Calculated properties

* HfPt3S4Se4 (#156), under an applied pressure of 1 GPa: DFT (r2SCAN) (remark: doubtful: the gap is so narrow that the bands may be crossed or inverted) calculated bandgap 0.10 eV
* LiNb13O33 (C2/m), +2.25% shear strain between [100] and [010]: HISS (remark: doubtful: the cells may differ in a second way, such as a distortion that only some of them made, so their differences needn't come from the stated change) calculated bandgap 4.00 eV
* zinc selenate (#88): hybrid DFT (HSE06) calculated bandgap 4.31 eV
* Sc4SbS2 (Cmcm): vdW-DF-cx calculated bandgap 0.00 eV
* V3MnSe8 (#166): rev-vdW-DF2 (remark: not the ground state) calculated bandgap 0.00 eV
* Pb2HfO4 (#139), under an applied pressure of 12 GPa: DFT (PBEsol) calculated bandgap 1.72 eV
* tungsten telluride (#187), -0.5% equibiaxial strain in (0001): HSE03 calculated bandgap 1.24 eV [lab value: WTe2 (1T'): band gap 0.06 eV (monolayer, film, epitaxial, approximate, spin-orbit gap, STS and ARPES)]
* La2PdCuO6 (#148), +3% equibiaxial strain in (0001): DFT (r2SCAN) calculated bandgap 0.00 eV